RbTlPdF3Br [Pm] (-1% biaxial strain in the (001) plane) was studied in DFT (r2SCAN), where its atomic volume equals 22.1 Å³/atom.

Pd7Ga [Fm-3m, cubic] (on the lattice of Pd7Sn) was studied in DFT (PBEsol), where its calculated band gap equals 0.00 eV.

MgHg2ZnS4 [R3m, rhombohedral] was studied in PET-OMat-S (machine-learned potential), where its C44 equals 17.64 GPa, its Poisson's ratio (Hill) equals 0.338, its longitudinal acoustic velocity (polycrystalline average) equals 3.907 km/s, its isotropic aggregate VS equals 1.932 km/s and its Debye temperature from elastic wave velocities equals 223.3 K.

Zn3SbI3 [Pm, monoclinic] was studied in PET-OMAD-S (machine-learned potential), where its lowest optical phonon frequency at Γ (imaginary shown as negative) equals 31.91 cm^-1.